First-principles data

## orthorhombic NiO2Sb in C222_1
DFT-LDA results
remark: doubtful: it includes the strain energy of another functional's geometry
formation energy per atom: -1.1 eV/atom